First-principles data

[PBEsol ΔSCF on r2SCAN+rVV10 geometries] amorphous SiO2 with 4.1 OH per nm², Si atom (in Cl2Si; bonded to 2 Cl, and to 2 O of the surface) of the adsorbed product of the step O-H* + O-SiCl3* → (O)2SiCl2* + HCl (earlier: SiCl4 binds at O-H and loses Cl as HCl), coverage 0.69 per nm² (remark: not checked against measurements; one small patch, and a learned potential made the glass; the surface is metastable, as it has a lower form; the product may have lower forms): core-level Si 2p3/2 binding-energy shift (relative to Si bonded to 4 Cl in gaseous SiCl4) = -0.71 eV